Simulation summary

RPBE ΔSCF on r²SCAN+rVV10 geometries gives a surface Co atom (bonded to 9 Co, and to B and Cl of the adsorbate; 0.1 Å above the adsorbate-free surface's top heavy atom; one of 3 alike) beside the adsorbed product of the step BCl3 → BCl2* + Cl* on bare Co(0001) (coverage 1.19 per nm²) (remark: its lab check passed, but had no case like this; its calibration, in a metal, may not carry over; the product may have lower forms; about the mean of a spin-split line) a core-level Co 2p3/2 binding energy (from the Fermi level, calibrated to one measured line) of 778.22 eV.